DFT results

Formula, Space group, System, Theory, Remark, Result
Ag3Cd2BiO6, C2/m, "(010) surface, 10.1 Å film", DFT-PBEsol, -, mean density of states in a window of roughly ±0.2 eV centred on E_F 0.232 states/eV per atom
Ca2Rh, I4/mcm, -, PET-OMat-S (machine-learned potential), -, G_H 19.29 GPa; modulus of elasticity (Hill average) 50.35 GPa; elastic stiffness constant C11 73.34 GPa; elastic stiffness constant C12 35.96 GPa; elastic stiffness constant C13 21.68 GPa; elastic stiffness constant C33 82.07 GPa
ordered Ga0.25Al0.75Sb, Amm2, -, LAK, -, calculated largest E_g near the Fermi energy 1.030 eV; calculated gap between the highest occupied and lowest unoccupied levels 1.030 eV
MoRu5, P-6m2, -, HSEsol, -, mean density of states in a window of roughly ±0.4 eV centred on E_F 0.707 states/eV per atom
GaS2, P-1, -, vdW-DF-cx, -, electron effective mass m* 0.43 m₀
WMoSSe3, -, "neutral Se vacancy (site 2 of 3) in a sheet, 36-atom cell, from the pure elements", r2SCAN-L, doubtful: it includes the strain energy of another functional's geometry, E_f 2.44 eV
ordered In0.1Al0.9Sb, P1, "Al-site Sn (site 9 of 9), site fraction 1/18", SCAN+rVV10, doubtful: the cell isn't fully relaxed, calculated largest E_g near the Fermi energy 0.400 eV; calculated gap between the highest occupied and lowest unoccupied levels 0.000 eV
Ti2InS(11-20) surface, R3m, 8.4 Å thick film, DFT-r2SCAN, -, mean density of states in a window of roughly ±0.2 eV centred on E_F 0.784 states/eV per atom
TiRu2IrCo4, C2/m, -, DFT-r2SCAN, -, unit-cell parameter a 8.868 Å; cell parameter along the b axis 5.157 Å; c 5.130 Å
TiAlBrCl5, P1, -, DFT-r2SCAN, "doubtful: the cells may differ in a second way, such as a distortion that only some of them made, so their differences needn't come from the stated change", ΔE_mix vs. R-3 TiAlBr6 and R-3 TiAlCl6 -11.09 meV per atom
TiCo5Al4, P4/mmm, "(101) surface, 8.4 Å film", DFT-r2SCAN, doubtful, magnetization M 0.32 μ_B/atom
LaYPdCu, F-43m, "Cu-site Ni, site fraction 1/8", DFT-HSE06, -, mean density of states in a window of roughly ±0.4 eV centred on E_F 0.590 states/eV per atom